Simulation summary

crystal & space group & system & method & remark & result & measured \\
\hline
orthorhombic EuAuIn4 & Cmcm & - & DFT-r2SCAN & - & main component V_zz of the EFG tensor at Au 3.41 ×10²¹ V/m²; EFG asymmetry parameter η at the Au site 0.16 & - \\
Ag2F(01-11) [P-3m1]/CuS(0001) [P6_3/mmc] stack & - & - & r2SCAN+rVV10 & - & W_sep 1.20 J m⁻²; minimum interfacial distance 2.25 Å; work function of Ag2F minus that of CuS -0.92 eV & - \\
monoclinic YSc3O6 & P2_1/m & native Sc interstitial, growth conditions giving the lowest defect formation energy & r2SCAN with HSE06 band edges & further charges may be stable & defect formation enthalpy with the Fermi energy at midgap -2.08 eV & - \\
Bi6IrO12 & R-3 & - & DFT-r2SCAN & - & main component V_zz of the EFG tensor at Ir 4.50 ×10²¹ V/m²; EFG asymmetry parameter η at the Ir site 0.00 & - \\
Ba2MgSbAs & Cmc21 & - & HSE06 + spin-orbit coupling & - & intrinsic Seebeck coefficient along the c axis at 600 K -182 μV K⁻¹ & - \\
monoclinic gold(II) sulfate & C2/c & - & DFT-r2SCAN & - & main component V_zz of the EFG tensor at Au -7.38 ×10²¹ V/m²; EFG asymmetry parameter η at the Au site 0.52; magnitude of the Au quadrupole coupling constant 97.6 MHz; highest-frequency Au NQR line 50.9 MHz; EFG asymmetry parameter η at the S site 0.14 & - \\
monoclinic Sr3PtGe3 & C2/m & - & DFT-r2SCAN & - & main component V_zz of the EFG tensor at Pt 15.2 ×10²¹ V/m²; EFG asymmetry parameter η at the Pt site 0.07 & - \\
tetragonal TiSnO4 & I4_1md & Nb on the Ti site, growth conditions giving the lowest defect formation energy & r2SCAN with HSE06 band edges & further charges may be stable & defect formation enthalpy with the Fermi energy at midgap -1.06 eV & - \\
tetragonal vanadium monotelluride(001) surface & P4/nmm & outermost layer Te, subsurface 2 V, from the bulk band edges & DFT-HSE06 & - & conduction band minimum below the vacuum level 4.4 eV & - \\
orthorhombic TiCuAl & Cmcm & - & DFT-r2SCAN & - & Θ_CW 34 K & - \\
hcp yttrium & - & - & vdW-DF2 & - & C66 24.3 GPa & C66 = 24.7 GPa (hcp, 300 K) \\
monoclinic Pd8AuIn2 & C2/m & 197Au Mössbauer spectrum & DFT-r2SCAN & - & electric quadrupole splitting at the gold nucleus 0.26 mm/s; main component V_zz of the EFG tensor at Au 2.18 ×10²¹ V/m²; EFG asymmetry parameter η at the Au site 0.88 & - \\
triclinic IrV2S6 & P-1 & - & r2SCAN+rVV10 & - & main component V_zz of the EFG tensor at Ir 10.5 ×10²¹ V/m²; EFG asymmetry parameter η at the Ir site 0.38; magnitude of the Ir quadrupole coupling constant 208 MHz; highest-frequency Ir NQR line 106 MHz & - \\
MnAl2Te4 & I-4 & - & r2SCAN + spin-orbit coupling & - & orbital moment of Mn with magnetisation in the [0.07 0.31 1] direction 0.027 μ_B; orbital moment of Mn with magnetisation in the [1 0.91 −0.09] direction 0.023 μ_B & - \\
triclinic LaCoN3 & P-1 & - & DFT-r2SCAN & - & one-dimensional r.m.s. amplitude of vibration of lanthanum atoms at 0 K 0.036 Å; one-dimensional r.m.s. amplitude of vibration of cobalt atoms at 0 K 0.044 Å; one-dimensional r.m.s. amplitude of vibration of nitrogen atoms at 0 K 0.064 Å & - \\
Na2Ti3O7 & P21/m & on the r2SCAN structure & G0W0 and the Bethe-Salpeter equation, for the lowest exciton, which may be dark or indirect & - & theoretical optical bandgap 3.93 eV & optical gap = 3.7 eV (pristine, undoped, UV-vis diffuse reflectance) \\
tetragonal Cu2CdO4 & I4_1/amd & hole carriers & HSE06 + spin-orbit coupling & - & thermopower at 300 K for a doping level of 1e+18 cm⁻³ 784 μV K⁻¹; thermopower at 300 K for a doping level of 1e+19 cm⁻³ 586 μV K⁻¹; thermopower at 300 K for a doping level of 1e+20 cm⁻³ 390 μV K⁻¹; thermopower at 300 K for a doping level of 1e+21 cm⁻³ 206 μV K⁻¹ & - \\
tetragonal Sc3Fe2Zn & P4/mmm & - & r2SCAN + spin-orbit coupling & - & anisotropy constant K 0.26 MJ/m³; magnetic anisotropy energy (MAE) 0.086 meV per magnetic atom; anisotropy field 2.0 T; dimensionless magnetic hardness (κ) 1.76; upper bound on (BH)_max 21 kJ/m³ & - \\
hexagonal TiPdP & P-62m & - & DFT-r2SCAN & - & Θ_CW 159 K & - \\
a-(Al2O3)0.312(SiO2)0.347(GeO2)0.264(La2O3)0.076 & - & - & r2SCAN+U with HSE06's shift & a learned potential made the glass & theoretical E_Tauc 5.669 eV; real part of the refractive index at 633 nm 1.683 & - \\
CoIrSb6 & C2/m & 193Ir Mössbauer spectrum & DFT-r2SCAN & - & electric quadrupole splitting at the iridium nucleus -0.69 mm/s; main component V_zz of the EFG tensor at Ir -4.34 ×10²¹ V/m²; EFG asymmetry parameter η at the Ir site 0.45 & - \\
hexagonal Eu7Cl2F12 & P-6 & - & r2SCAN+U & - & Θ_CW 4.3 K & - \\
hexagonal gadolinium trihydroxide & - & - & r2SCAN + spin-orbit coupling & - & Gd orbital moment for magnetization along the c axis 0.013 μ_B; orbital magnetic moment of gadolinium with spins along the a axis 0.013 μ_B & - \\
monoclinic Sr2MnN2 & C2/m & - & r2SCAN + spin-orbit coupling & - & anisotropy constant K 0.024 MJ/m³; magnetic anisotropy energy (MAE) 0.014 meV per magnetic atom & - \\